Calculated properties

## F4K3Tl [Pm-3m]
r2SCAN+D3(BJ)-ATM results
reciprocal of the direction-averaged inverse hole effective mass: 0.567 m0
Γ-point frequency of the computational cell's topmost phonon branch: 188.8 1/cm

## Pd2YZn [P4/mmm]
HSE06 results
ΔEf: -0.85 eV/atom

## BaGe2IrPt [I-4m2]
HSE06 results
ΔEf: -0.74 eV/atom

## AsBe4CsP2 [P4/mmm]
HSE06 results
calculated direct band gap: 1.570 eV

## MoNb2Sc [Immm]
PBEsol results
min. optical phonon freq. at Γ (imag. as negative): 126.2 1/cm
electron-phonon interaction constant lambda: 1.191
conduction-electron mean free path at room temperature: 1.888 nm

## H4PdSr [Immm]
r²SCAN results
min. optical phonon freq. at Γ (imag. as negative): 106.9 1/cm
direction-averaged optical dielectric constant: 4.928
n∞ (orientational average): 2.220

## Cs2F6InLi [P-3m1]
PBEsol results
remark: doubtful
reciprocal of the direction-averaged inverse hole effective mass: 4.532 m0

## CrO2Sn [P63/mmc]
LDA results
atomic volume: 12.8 Å³/atom